Task: estimate the r²SCAN result for Cr substituting for W in HfWRuC [P-6m2] (1 in 8).
Answer: DOS within ~0.4 eV of EF 0.542 states/eV per atom

Task: estimate the r²SCAN+SOC result for a neutral Pd-on-In antisite (Pd_In) in PdAu4In2 [Cmmm, orthorhombic] (28 atoms/cell).
Answer: DOS within ~0.4 eV of EF 0.348 states/eV per atom

Q: What does r²SCAN+rVV10 give for a ScTi2Co3(110) slab [P4/mmm, tetragonal] (t_film = 8.4 Å) (remark: doubtful)?
A: The DOS within ~0.2 eV of EF is 0.655 states/eV per atom, the spin polarization around the Fermi energy is -10.62 % and the largest local magnetic moment (spin contribution) is 1.257 Bohr magnetons.

Task: estimate the r²SCAN result for Bi replacing Se (Bi_Se) in CdZn2SSe2 [I-4m2, tetragonal] (1 out of 10).
Answer: total spin moment per cell 1 Bohr magnetons and largest local magnetic moment (spin contribution) 0.236 Bohr magnetons

Q: What does PBEsol+D3(BJ) give for PbO2 (lead dioxide) [Pnma, orthorhombic]?
A: The DOS within ~0.4 eV of EF is 0.538 states/eV per atom.

Q: What does LDA give for a CaY2O2(101) slab [I4/mmm, tetragonal] (t_film = 11.3 Å)?
A: The WF is 2.68 eV.

Task: estimate the revTPSS result for MgO (magnesium oxide) [P63mc, hexagonal] (remark: doubtful: it includes the strain energy of another functional's geometry).
Answer: ΔHf -2.64 eV atom⁻¹
Experiment gives MgO (rock salt, Fm-3m) a formation enthalpy of -143.9 kcal/mol.

Task: estimate the r²SCAN+SOC result for Pb substituting for Sc in AlB2-type ScB2 [P6/mmm] (4.17% Pb).
Answer: DOS within ~0.4 eV of EF 0.269 states/eV per atom

Task: estimate the PBEsol+SOC result for a PuRu(110) slab [Pm-3m, cubic] (t_film = 7.0 Å) (remark: doubtful).
Answer: DOS within ~0.2 eV of EF 2.782 states/eV per atom, largest local magnetic moment (spin contribution) 4.684 Bohr magnetons and maximum absolute local orbital moment 2.342 Bohr magnetons

Task: estimate the GGA-PBEsol result for an ordered Ge0.2Si0.8(001) slab [I41/amd, tetragonal] (hydrogen-terminated film, 20.5 Å thick).
Answer: ionization potential (IP) 4.70 eV

Task: estimate the optB88-vdW+SOC result for Ca2MgCoRh [C2/c, monoclinic].
Answer: DOS within ~0.4 eV of EF 0.750 states/eV per atom, largest local magnetic moment (spin contribution) 1.035 Bohr magnetons and maximum absolute local orbital moment 0.065 Bohr magnetons

Q: What does HSE12 give for an ordered Hf0.5Ti1.5CN(11-20) slab [R3m, rhombohedral] (t_film = 4.6 Å)?
A: The calculated bandgap energy is 0.00 eV.